K₂Sb₄O₇ (C2/c, no. 15), Mössbauer signal from 121Sb nuclei by DFT (r2SCAN) → average isomer shift relative to InSb -2.22 mm/s
BiPd₄Sr₂Sb₃ (P4̄m2, no. 115), Mössbauer signal from 121Sb nuclei by DFT (r2SCAN) → average isomer shift relative to InSb 0.79 mm/s
BaEuMgSb2 (Cmc21), 121Sb Mössbauer spectrum by r²SCAN+rVV10 → average isomer shift relative to InSb 1.32 mm/s
CoSb₃P₆O₂₄ (P1, no. 1), Mössbauer signal from 121Sb nuclei by DFT (r2SCAN) → average isomer shift relative to InSb 10.04 mm/s
Ba2MgAg3Sb4 (P-4m2), 121Sb Mössbauer spectrum by r²SCAN+rVV10 → average isomer shift relative to InSb -0.02 mm/s
Pb4Sb6S13 (C2/m), 121Sb Mössbauer spectrum by r²SCAN+rVV10 → average isomer shift relative to InSb -5.78 mm/s
AuCuSb₄ (P2₁/c, no. 14), Mössbauer signal from 121Sb nuclei by DFT (r2SCAN) → average isomer shift relative to InSb -2.03 mm/s
Pt₄Sr₃Sb₄ (Immm, no. 71), Mössbauer signal from 121Sb nuclei by r²SCAN+rVV10 → average isomer shift relative to InSb 0.75 mm/s
Ca3HoSb3 (Cc), 121Sb Mössbauer spectrum by r²SCAN+rVV10 → average isomer shift relative to InSb 1.50 mm/s
AgNi₃La₂Sb₄ (P4̄m2, no. 115), Mössbauer signal from 121Sb nuclei by DFT (r2SCAN) → average isomer shift relative to InSb 1.12 mm/s
CrPd12Sb3 (P4/mmm), 121Sb Mössbauer spectrum by DFT (r2SCAN) → average isomer shift relative to InSb 0.57 mm/s
CaSr₁₁Sb₉ (Iba2, no. 45), Mössbauer signal from 121Sb nuclei by r²SCAN+rVV10 → average isomer shift relative to InSb 0.97 mm/s
Pd₄Sr₂GeSb₃ (P4̄m2, no. 115), Mössbauer signal from 121Sb nuclei by DFT (r2SCAN) → average isomer shift relative to InSb 1.02 mm/s
BaCuAgSb2 (P4/nmm), 121Sb Mössbauer spectrum by r²SCAN+rVV10 → average isomer shift relative to InSb 0.04 mm/s
Pd₇La₃Sb₄ (C2/m, no. 12), Mössbauer signal from 121Sb nuclei by DFT (r2SCAN) → average isomer shift relative to InSb 1.62 mm/s
V4Rh5Sb5 (I-4), 121Sb Mössbauer spectrum by DFT (r2SCAN) → average isomer shift relative to InSb 2.00 mm/s
BaLiSbSe₃ (Pbam, no. 55), Mössbauer signal from 121Sb nuclei by r²SCAN+rVV10 → average isomer shift relative to InSb -3.36 mm/s
Sr₅Sb₃O (I4/mcm, no. 140), Mössbauer signal from 121Sb nuclei by r²SCAN+rVV10 → average isomer shift relative to InSb 1.03 mm/s
AuSbOS (P21), 121Sb Mössbauer spectrum by DFT (r2SCAN) → average isomer shift relative to InSb -3.87 mm/s